Computed values

We ran PET-OMAD-S (machine-learned potential) on MgPb₃S₄ [No. 221] (remark: doubtful: the cell and its end members may not have kept one structure) and found that its energy of mixing from PbS and MgS in the Fm-3m structure is 102.6 meV/atom.